First-principles data

With r²SCAN, we obtain for Co4Rh (I4/m) ((001)-plane biaxial strain: +1%) (remark: without LO-TO splitting) a top optical phonon of 239 cm⁻¹.
Calculations on GdFe2Si2 (I4/mmm) with SevenNet-l3i5 (machine-learned potential) (remark: without LO-TO splitting) yield a top optical phonon of 396 cm⁻¹.
Calculations on ScZrRu2 (I4/mmm) with HSE06 yield a computed band gap of 0.0 eV.
Calculations on SrZnO2 (R-3m) ((10-10)-plane biaxial strain: +2%) with GGA-PBEsol yield a static permittivity of 7.
With MACE-MPA-0 (machine-learned potential), we obtain for KMgCuSe2 (P2/c) an energy of formation of -0.9 eV per atom.
Calculations on PtInF6 (C2/m) with r2SCAN+rVV10 yield a volume of 14 Å³ per atom.
With PET-OMat-S (machine-learned potential), we obtain for Rh2O3(II)-type In2O3 ((010)-plane biaxial strain: +3%, cell clamped out of plane) an energy relative to the unstrained cell of 22.93 meV/atom and a mean in-plane stress, positive in tension of 8.815 GPa.
Calculations on Ag2AlBTe2Se2 (C2) with HSE06 (remark: doubtful: it includes the strain energy of another functional's geometry) yield an energy of mixing from Ag2AlBSe4 and Ag2AlBTe4 in the I-4 structure of 12.19 meV/atom.
With HSE06, we obtain for CaTaIr2Al (I-4m2) a computed band gap of 0.0 eV.
Calculations on Zr7NbPd2 (Amm2) with PET-MAD-S 1.6 (machine-learned potential) yield a bulk modulus of 93 GPa.
Calculations on MgZn2SSe2 (Imm2) with PET-MAD-S 1.6 (machine-learned potential) yield a volume of 23 Å³ per atom.
Calculations on ordered W0.25Mo0.75N (P-3m1) with r²SCAN yield an energy of formation of -0.4 eV per atom.